crystal	system	method	remark	result
amorphous InGaZnO4 of low density (5.24 g/cm³)	In atom (bonded to 6 O; to 5 O without the defect; 3.64 Å from the defect) at interstitial H (charge -1; as a hydroxyl; nearest metals Zn at 2.5 Å, Ga at 2.5 Å, In at 2.6 Å, In at 2.7 Å and Zn at 3.0 Å)	r²SCAN	such values missed their lab check, which had only other elements; a learned potential made the glass; metals trap two of the electrons, and in HSE06 such forms are almost never as stable as charge +1; includes a lasting rearrangement of the glass; the sign means little, as η is near 1	quadrupole coupling C_Q of ¹¹⁵In -193 MHz; field-gradient asymmetry η 0.95
amorphous SiO2 surface with an OH density of 4.1 nm⁻²	reaction WF6 → WF5* + F* at a full inhibitor layer of bis(dimethylamino)dimethylsilane (bound by SiMe2(NMe2)2 + H* → SiC4H12N* + C2H7N; 2.1 per nm²), less one molecule per cell,, A = 1.45 nm² per cell	r²SCAN+rVV10	not checked against measurements; one patch of a glass that a learned potential made; the reference layer relaxed to a lower form; the slab has a lower form	transition-state energy (relative to the separated reactants) 1.25 eV; activation barrier (from the adsorbed state) 1.70 eV; shift of the transition-state energy by the inhibitor (inhibited less uninhibited surface, each at its best site) 0.97 eV
amorphous indium gallium zinc oxide with an atomic ratio of In:Ga:Zn = 2:1:1	Zn atom (bonded to 5 O; to 4 O without the defect; 3.45 Å from the defect) at interstitial H (charge -1; as a hydroxyl; nearest metals In at 2.7 Å, In at 2.8 Å, In at 2.9 Å, Ga at 2.9 Å and Ga at 2.9 Å)	r²SCAN	not checked against measurements; a learned potential made the glass; metals trap two of the electrons, and in HSE06 such forms are almost never as stable as charge +1; includes a lasting rearrangement of the glass; without the cell's charged background, about 0.2 eV higher per unit of positive charge; with the core hole its sign may differ	initial-state Zn 1s binding-energy shift (relative to its element's mean in the defect-free film) 0.06 eV; initial-state Zn 1s binding-energy shift (relative to the same atom without the defect) -0.33 eV
isolated Cu_ad on Ru(0001) (biaxial tension, ε = 3%)	-	transition-state theory on r²SCAN+rVV10	not checked against measurements	rate per path of hopping in the easiest direction (25 °C) 4.5e+09 s⁻¹; rate per path of hopping in the easiest direction (100 °C) 1.6e+10 s⁻¹; rate per path of hopping in the easiest direction (250 °C) 6.7e+10 s⁻¹
(CH3)2AlCl adsorbed on Si(100)-(2×1) with each dimer atom bonded to a single H	adsorbed without dissociation, 0.85/nm²	ωB97M-V//r²SCAN+rVV10	not checked against measurements; counts from the monomer, though the vapour can be largely dimers	adsorption energy (negative if bound) -0.66 eV
unsupported (111) nanosheet comprising 5 cationic layers of m-HfO2 (P21/c)	pristine surfaces, 2D lattice optimized, areas of the initial as-cut cell	r²SCAN+rVV10	not checked against measurements	spacing between cation layers 1 and 2 (counted from the surface, mean of both faces) 2.831 Å; spacing between cation layers 2 and 3 (counted from the surface, mean of both faces) 2.850 Å
otherwise pristine GaAs(001)-(2×4)β2	reaction AsH2* → AsH* + H* (decomposition of an adsorbed fragment; the group's H moves to a surface As atom that is three or more bonds from its site, and its As atom bonds to a surface Ga atom that is two bonds from its site) at a threefold atom at the trench's edge and the dimer atom that it bears (Ga-AsH2 and As-H), A = 2.55 nm² per surface cell	r²SCAN+rVV10	this method missed its lab check on barriers	activation barrier 1.34 eV; reverse barrier 0.79 eV
Mo self-diffusion along the Σ17 (530)[001] symmetric tilt grain boundary in bcc Mo	-	RPBE	the same calculation in r2SCAN missed its lab check	migration barrier of the Mo vacancy (along [001]) 0.98 eV; migration barrier of the Mo vacancy (along [3-50]) 0.98 eV; migration barrier of the Mo self-interstitial (along [001]) 0.72 eV